{"compound": "monoclinic W3MoS7Se", "space_group": "No. 6", "system": "Br(S) center (site 6 of 7), on 1 of 28 sublattice sites", "method": "HSE", "remark": "doubtful: a missing or small moment may come from starting with too little spin, or none", "calculated largest gap near E_F [eV]": 1.337, "calculated gap between the highest occupied and lowest unoccupied levels [eV]": 0.000}
{"compound": "orthorhombic gallium aluminum selenide GaAlSe3", "space_group": "No. 36", "system": "isolated sheet, 1L nanosheet", "method": "r2SCAN+D4", "IP [eV]": 6.44}
{"compound": "(100)-oriented tetragonal intermetallic CaPdAuGa2 surface", "space_group": "No. 129", "system": "t_film = 8.4 Å", "method": "HISS", "remark": "doubtful: it includes the strain energy of another functional's geometry", "E_surf [J/m^2]": 1.04}
{"compound": "tetragonal SrFe2PAs", "space_group": "No. 107", "method": "DFT-LDA", "average DOS within approximately ±0.4 eV of the Fermi level [states/eV per atom]": 0.678}